Formula  Space group  Functional  Calculated electronic band gap [eV]
Cd$_{3}$HgSe$_{4}$  #215  B1WC  1.0